compound & space group & system & method & result \\
\hline
Ca$_7$Zr$_8$GeB$_{16}$O$_{48}$ & R3, No. 146 & - & PBE0 & magnetic moment 0.00 μ_B/atom \\
SnIn$_4$S$_4$ & Pa-3, No. 205 & - & HISS & band gap calculated with HISS 2.46 eV; offset of the lowest direct gap above the band gap calculated with HISS 0.00 eV \\
Ba3Bi2Te2S4 & R-3m & - & vdW-DF-cx & magnetic moment 0.00 μ_B/atom \\
Rh$_3$Y$_2$Ge & R-3m, No. 166 & - & r²SCAN & magnetic moment 0.00 μ_B/atom \\
Ca3Zn2Ge3 & Cmcm & (131) surface & r²SCAN & work function 3.57 eV \\
potarite (PdHg) & P4/mmm & - & r²SCAN with the RPA's correction & average E$_f$ of a set of vacancies after RPA correction 0.99 eV \\
Ti$_3$MgLa$_4$O$_{12}$ & P-1, No. 2 & - & HSE & volume 12.3 A^3/atom \\
NbTiCaSrO$_6$ & F-43m, No. 216 & - & r²SCAN+rVV10 & ΔE$_f$ -3.30 eV per atom \\
(301) Be$_2$AuTi$_2$ surface & P4/mbm, No. 127 & - & GGA-PBEsol & work function 4.19 eV \\
Y$_{16}$LiSi$_{31}$ & Fmm2, No. 42 & - & r²SCAN & crystal density 4.17 g/cm³; decomposition energy ΔE$_d$ (compound minus competing phases) 85 meV per atom; cohesive energy 4.99 eV per atom; electronic DOS g(E$_F$) 0.52 per eV per atom \\
MgBa$_2$AsP & Cmc2$_1$, No. 36 & - & HSE & computed energy gap 1.42 eV \\
(010) Ga$_3$In$_2$P$_3$S$_3$ surface & Pmm2, No. 25 & - & r²SCAN & surface energy 0.53 J m⁻² \\